Calculated properties

| compound | system | method | remark | transition level above valence band of amorphous InGaZnO4 (+7/+5) [eV] | transition level above valence band of amorphous InGaZnO4 (+5/0) [eV] |
|---|---|---|---|---|---|
| C_O with added H near the a-SiO2/a-InGaZnO4 interface | d_int = 1.2 Å (in a-SiO2, from interface #1) | HISS | one site in one model; the passivant doesn't stay bonded at the defect; includes a wider rearrangement of the stack; an unsure charge correction; the same calculation in HSE06 missed its lab check | 1.57 | 2.93 |